Calculated properties

formula	symmetry	system	method	result	expt.
ZrMoPt4	No. 47	-	PBEsol	lowest zone-centre optic mode frequency (negative when imaginary) 73.52 cm-1	-
V4Cr	No. 166	-	MACE-MPA-0 (machine-learned potential)	lowest zone-centre optic mode frequency (negative when imaginary) 213.3 cm-1	-
Te (tellurium)	No. 152	at a pressure of 1.5 GPa	LDA	lowest zone-centre optic mode frequency (negative when imaginary) 78.11 cm-1	-
diamond (carbon)	-	-2.4% axial strain in the [111] direction	r²SCAN	lowest zone-centre optic mode frequency (negative when imaginary) 1329 cm-1; ⟨ε∞⟩ 5.756; mean long-wavelength refractive index 2.399; birefringence n∥ − n⊥ relative to the optic axis -0.057	unstrained C (diamond, Fd-3m): electronic permittivity 5.7 (square of refractive index), refractive index 2.42 (at 514.5 nm); unstrained C (graphite, P63/mmc): size of the birefringence 0.5 (single crystal)
ZrTiTe4	P2/m	+2.4% biaxial strain in the (100) plane, other dimensions held	HSE06+D3(BJ)	lowest zone-centre optic mode frequency (negative when imaginary) 64.25 cm-1	-
Nb3W	Fm-3m	-	PBEsol	lowest zone-centre optic mode frequency (negative when imaginary) 165.2 cm-1; electron-phonon mass enhancement parameter λ 0.682; electronic mean free path ℓ at room temperature 5.851 nm	-
ordered W0.25Mo0.75S0.25Se1.75	No. 156	at a pressure of 4.5 GPa	GFN1-xTB (tight binding)	lowest zone-centre optic mode frequency (negative when imaginary) 22.37 cm-1	-
ordered Hg0.2Zn0.8Te	No. 119	sheared by +3.6% between the [100] and [001] axes	PET-OMat-S (machine-learned potential)	lowest zone-centre optic mode frequency (negative when imaginary) 26.59 cm-1	-
ordered Hg0.8Cd0.2S	No. 119	-	PET-OMAD-S (machine-learned potential)	lowest zone-centre optic mode frequency (negative when imaginary) 19.30 cm-1	-
L12 trinickel silicide	-	-	LDA	lowest zone-centre optic mode frequency (negative when imaginary) 212.4 cm-1	-
B4PAsSb2	No. 25	at a pressure of 2 GPa	HSE06	lowest zone-centre optic mode frequency (negative when imaginary) 115.8 cm-1	-
HfTiIn	No. 129	-	HISS	lowest zone-centre optic mode frequency (negative when imaginary) -78.56 cm-1	-
ZnBe4Se2Te3	I-4m2	-	r²SCAN	lowest zone-centre optic mode frequency (negative when imaginary) 56.48 cm-1	-
AuIn2	Fm-3m	-0.5% biaxial strain in the (110) plane	MACE-MPA-0 (machine-learned potential)	lowest zone-centre optic mode frequency (negative when imaginary) 105.2 cm-1	-
beta-anhydrous oxalic acid	-	at a pressure of 4 GPa	PBEsol+D3	lowest zone-centre optic mode frequency (negative when imaginary) 118.0 cm-1	-
Rb4MgP2	R-3m	-	HISS	lowest zone-centre optic mode frequency (negative when imaginary) 39.07 cm-1	-